Calculated properties

Within r2SCAN+rVV10, Ag2InSb (Pmma) is found to have a density of states N(E) averaged over approximately EF ± 0.2 eV of 0.365 states/eV per atom.